Calculated properties

Compound & Symmetry & Functional & Computed minimum direct energy gap [eV] \\
\hline
W2SeSI2 & #44 & HSE06 & 2.05 \\